Computed values

- Ba₂CrZrO₆ (No. 139): r2SCAN+U hole eff. mass (ab plane) 4.4 m_e, c-axis hole mass mh,c 2.2 m_e
- SrGeV₂O₈ (No. 12): DFT (r2SCAN) effective hole mass parallel to b 1.2 m_e, hole effective mass along a direction 5° from [101̄] 3.4 m_e, hole effective mass along a direction 4° from [101] 7.7 m_e
- YH2Br (R-3m): r2SCAN+rVV10 hole eff. mass (ab plane) 0.19 m_e
- RaN (No. 12): r2SCAN+rVV10 effective hole mass parallel to b 2.7 m_e, effective mass of holes at 5° to the bc-plane normal 3.6 m_e, effective mass of holes at 5° to the c-axis 8.8 m_e